Computed values

[DFT (r2SCAN)] monoclinic HfO2, Ir-on-Hf substitution (Ir_Hf), net spin 1 μB at charge 0 and 0 μB at charge -1 (remark: such values missed their lab check): relaxation energy (charge 0, from the geometry of charge -1) = 0.80 eV, Huang Rhys factor (charge 0, from the geometry of charge -1) = 19, effective phonon energy (charge 0, along the 0/-1 configuration coordinate) = 34 meV, relaxation energy (charge -1, from the geometry of charge 0) = 0.84 eV, Huang Rhys factor (charge -1, from the geometry of charge 0) = 20, effective phonon energy (charge -1, along the 0/-1 configuration coordinate) = 34 meV
[DFT (r2SCAN)] β-Si3N4 [P63/m], N on Si's site, net spin 1 μB at charge -2 and 0 μB at charge -3 (remark: such values missed their lab check): relaxation energy (charge -2, from the geometry of charge -3) = 1.70 eV, Huang Rhys factor (charge -2, from the geometry of charge -3) = 30, effective phonon energy (charge -2, along the -2/-3 configuration coordinate) = 52 meV, relaxation energy (charge -3, from the geometry of charge -2) = 1.66 eV, Huang Rhys factor (charge -3, from the geometry of charge -2) = 24, effective phonon energy (charge -3, along the -2/-3 configuration coordinate) = 64 meV